DFT results

wurtzite AlN in P6_3mc, no. 186, Sc-vacancy pair (Sc_{Al}–V_{N}), charge +2, spin 1/2, about Cs symmetry, nucleus: Al with 3 N at 1.82 to 1.84 Å, 3.43 Å from the atom with the most spin by r2SCAN on HSE06 geometries (remark: the isotropic part lacks core polarization) -> ²⁷Al Fermi contact coupling A_iso -6.48 MHz, ²⁷Al dipolar hyperfine coupling b (A∥ = a_iso + 2b) 1.69 MHz